Computed values

Formula  System  Method  Remark  Zero-point vibrational energy (ZPVE) correction to the forward barrier height, with H [eV]  ZPE correction to the forward barrier (D) [eV]  ΔE_ZPE,rev (H) [eV]  ΔZPE‡_rev (D) [eV]  Change in reaction energy due to zero-point energy, for hydrogen [eV]  Zero-point energy correction to the reaction energy, with deuterium [eV]
regular O atom near the interface of nitrided SiO2 on the polar faces of 4H-SiC  1.0 Å into the amorphous SiO2 from interface 1, the Si face, (0001), of 4H-SiC against nitrided SiO2, total charge +1, reaction: H in a bond of the channel → H on the interface's O  r²SCAN  one path at one site in one model; only H's modes are counted; not checked against measurements  -0.108  -0.076  -0.159  -0.112  0.051  0.036
regular Al-O bond near the interface of Al₂O₃-covered In₀.₅Ga₀.₅As(001) (As-terminated)  1.0 Å into the amorphous Al2O3 from interface 1, the upper As-terminated (001) face of In0.5Ga0.5As against Al2O3, total charge 0, reaction: Al-O + HCl → Al-Cl + H-O  r²SCAN  one path at one site in one model; the bonds that change differ from those named; an end point may not be fully relaxed; more than one step, with one saddle converged; the path dips below its start; only H's modes are counted; not checked against measurements  -0.058  -0.041  -0.167  -0.118  0.108  0.077
Si dangling bond bonded to two O atoms and one Si atom near the interface between SiO₂ and Si(111)  1.4 Å into the amorphous SiO2 from interface 1, total charge +1, reaction: Si-H + H in a bond of the channel → bare Si + H2  r²SCAN  one path at one site in one model; the reactants have a lower arrangement; only H's modes are counted; the same calculation in HSE06 missed its lab check  -0.129  -0.091  -0.087  -0.061  -0.042  -0.030
O vacancy in the interfacial region of orthorhombic HfO₂(100) on amorphous SiO₂  1.8 Å into the orthorhombic HfO2 from interface 1, total charge +1, reaction: H in the O vacancy → the vacancy + H on a nearby anion  r²SCAN  one path at one site in one model; only H's modes are counted, with one too many at the saddle; not checked against measurements  0.021  0.015  -0.109  -0.077  0.131  0.092